r2SCAN-D4/SMD//B3LYP-D4 with no outer waters predicts that the aqueous conversion of [Cu(C7H4O3)(H2O)4] (octahedral, doublet, ligand bound by 1 carboxyl O and 1 phenolic O) to [Cu(C7H4O3)(H2O)3] (square pyramidal, doublet, ligand bound by 1 carboxyl O and 1 phenolic O) (balanced by liquid water; ligand, in any protonation state: salicylate) (remark: not checked against measurements) has a standard Gibbs free energy change at 25 °C of -5.7 kJ/mol. LC-ωPBE-D3(BJ)/SMD//B3LYP-D4 with no outer waters predicts that the aqueous conversion of [Zr(HPO4)(OH)2(H2O)3] (pentagonal bipyramidal, singlet, ligand bound by 2 phosphoryl O, protonated at phosphoryl O) to [Zr(HPO4)(OH)2(H2O)3] (octahedral, singlet, ligand bound by 1 phosphoryl O, protonated at phosphoryl O) (ligand, in any protonation state: phosphate) (remark: not checked against measurements) has a standard Gibbs free energy change at 25 °C of 6.3 kJ/mol. LC-ωPBE-D3(BJ)/SMD//B3LYP-D4 with no outer waters gives the aqueous conversion of [In(C3H2O4)(H2O)4]⁺ (octahedral, singlet, ligand bound by 2 carboxyl O) to [In(C3H2O4)(H2O)5]⁺ (capped trigonal prismatic, singlet, ligand bound by 2 carboxyl O) (balanced by liquid water; ligand, in any protonation state: malonate) (remark: not checked against measurements) a standard Gibbs free energy change at 25 °C of 22.1 kJ/mol. PBE0-D3(BJ)/SMD//B3LYP-D4 with no outer waters predicts that the aqueous conversion of [Cu(C3H2O4)(OH)(H2O)2]⁻ (square pyramidal, doublet, ligand bound by 2 carboxyl O) to [Cu(C3H2O4)(OH)(H2O)3]⁻ (square pyramidal, doublet, ligand bound by 1 carboxyl O) (balanced by liquid water; ligand, in any protonation state: malonate) (remark: not checked against measurements) has a standard Gibbs free energy change at 25 °C of 27.1 kJ/mol. ωB97M-V/SMD//B3LYP-D4 with no outer waters predicts that the aqueous conversion of [Hg(C3H3O4)(OH)(H2O)2] (distorted seesaw, singlet, ligand bound by 1 carboxyl O, protonated at carboxyl O) to [Hg(C3H3O4)(OH)] (linear, singlet, ligand bound by 1 carboxyl O, protonated at carboxyl O) (balanced by liquid water; ligand, in any protonation state: malonate) (remark: not checked against measurements) has a standard Gibbs free energy change at 25 °C of -13.7 kJ/mol. ωB97M-V/SMD//B3LYP-D4 with no outer waters predicts that the aqueous conversion of [MoO3(C2H3O2)(C2H4O2)]⁻ (distorted octahedral, singlet, ligand bound by 3 carboxyl O, protonated at carboxyl O) to [MoO2(C2H3O2)2(OH)]⁻ (octahedral, singlet, ligand bound by 3 carboxyl O) (balanced by liquid water; ligand, in any protonation state: acetate) (remark: not checked against measurements) has a standard Gibbs free energy change at 25 °C of -1.7 kJ/mol. ωB97M-V/SMD//B3LYP-D4 with no outer waters predicts that the aqueous conversion of [Ag(C2H7NO)(H2O)]⁺ (distorted T-shaped, singlet, ligand bound by 1 alcohol OH and 1 amine N, protonated at coordinated alcohol O) to [Ag(C2H7NO)(H2O)]⁺ (linear, singlet, ligand bound by 1 amine N, protonated at alcohol O) (ligand, in any protonation state: ethanolamine) (remark: not checked against measurements) has a standard Gibbs free energy change at 25 °C of 3.1 kJ/mol. PBE0-D3(BJ)/SMD//B3LYP-D4 with no outer waters gives the aqueous conversion of [Ce(HO2)2(H2O)5]²⁺ (distorted tricapped trigonal prismatic, singlet, ligand bound by 2 O and 2 OH, protonated at coordinated O ×2) to [Ce(HO2)2(H2O)6]²⁺ (bicapped square antiprismatic, singlet, ligand bound by 2 O and 2 OH, protonated at coordinated O ×2) (balanced by liquid water; ligand, in any protonation state: peroxide) (remark: not checked against measurements) a standard Gibbs free energy change at 25 °C of 7.7 kJ/mol. ωB97M-V/SMD//B3LYP-D4 with 12 explicit outer waters and a learned potential's vibrations gives the aqueous conversion of [Cu(C4H5NO4)(H2O)]⁻ (T-shaped, singlet, ligand bound by 1 amine N and 1 carboxyl O) to [Cu(C4H5NO4)]⁻ (T-shaped, singlet, ligand bound by 1 amine N and 2 carboxyl O) (balanced by liquid water; ligand, in any protonation state: iminodiacetate) (remark: not checked against measurements; unsure by about 10 kJ/mol) a standard Gibbs free energy change at 25 °C of 34.0 kJ/mol. ωB97M-V/SMD//B3LYP-D4 with no outer waters predicts that the aqueous conversion of [Cd(C3H3N2)(H2O)5]⁺ (octahedral, singlet, ligand bound by 1 ring N) to [Cd(C3H4N2)(OH)(H2O)3]⁺ (square pyramidal, singlet, ligand bound by 1 ring N, protonated at ring N) (balanced by liquid water; ligand, in any protonation state: pyrazole) (remark: not checked against measurements) has a standard Gibbs free energy change at 25 °C of 1.4 kJ/mol. ωB97M-V/SMD//B3LYP-D4 with 12 explicit outer waters and a learned potential's vibrations predicts that the aqueous conversion of [Hf(OH)2(H2O)6]²⁺ (dodecahedral, singlet) to [Hf(OH)2(H2O)5]²⁺ (capped trigonal prismatic, singlet) (balanced by liquid water) (remark: not checked against measurements; unsure by about 10 kJ/mol) has a standard Gibbs free energy change at 25 °C of 2.0 kJ/mol. PBE0-D3(BJ)/SMD//B3LYP-D4 with no outer waters predicts that the aqueous conversion of [ZrCl(OH)2(H2O)3]⁺ (distorted octahedral, singlet) to [ZrCl(OH)2(H2O)5]⁺ (dodecahedral, singlet) (balancing H2O in the liquid state) (remark: not checked against measurements) has a standard Gibbs free energy change at 25 °C of 37.4 kJ/mol.